Task: estimate the PBEsol result for a (001) film of Pt6Cu5Sb (about 12 Å thick (on the ordered crystal's own axes)).
Answer: work function 5.22 eV

Task: estimate the HSE06 result for the (100) surface plane of Cu2PtMn (space group I4/mmm, No. 139) (3.7 Å thick film).
Answer: work function 4.15 eV

Task: estimate the LDA result for a thin (001)-oriented layer of Al2RhLa (≈11-Å-thick layer with the outermost Al substituted by Sn, indices in the ordered crystal's lattice basis).
Answer: work function 4.31 eV

Q: What does N12 give for the (001) surface plane of ZnLa2Ca (space group Immm, No. 71) (12.3 Å thick film)?
A: The work function is 2.28 eV.